K2ZrGe2O6 (C2/m) was studied in r2SCAN meta-GGA, where its electron band mass equals 0.65 m0.
Within r2SCAN meta-GGA, AgPdRhF6 (P42nm, no. 102) is found to have an electron band mass of 6.30 m0.
Within r2SCAN meta-GGA, Sb2OSe2 (Cmc21, no. 36) is found to have an electron band mass of 0.29 m0.
orthorhombic copper zinc silicon sulfide was studied in r2SCAN meta-GGA, where its electron band mass equals 0.28 m0.
Ag2NpO4 (C2/m, no. 12) was studied in r2SCAN meta-GGA, where its electron band mass equals 5.30 m0.
LaMo2F11 (Ibam, no. 72) was studied in r²SCAN+U, where its electron band mass equals 3.30 m0.
Within r²SCAN+U, Rb2MnSnO4 (I-4) is found to have an electron band mass of 0.41 m0.
Within r2SCAN meta-GGA, La3Ga5NbO14 (C2, no. 5) is found to have an electron band mass of 0.84 m0.
LiSrBS3 (Pnma) was studied in r2SCAN meta-GGA, where its electron band mass equals 1.10 m0.
Ge2Br3Cl (C2/m, no. 12) was studied in r²SCAN+rVV10, where its electron band mass equals 0.48 m0.
Pb3GaCl7 (C2/m, no. 12) was studied in r²SCAN+rVV10, where its electron band mass equals 1.20 m0.
CsAcO2 (P63/mmc, no. 194) was studied in r2SCAN meta-GGA, where its electron band mass equals 0.59 m0.
C5H7N11O6 (P-1) was studied in r²SCAN+rVV10, where its electron band mass equals 5.40 m0.
Within r2SCAN meta-GGA, ReAlGe (I4mm, no. 107) is found to have an electron band mass of 0.39 m0.
Within r²SCAN+rVV10, LaYIn2Se4 (P2/m, no. 10) is found to have an electron band mass of 0.75 m0.
Within r2SCAN meta-GGA, fergusonite thulium niobate is found to have an electron band mass of 2.10 m0.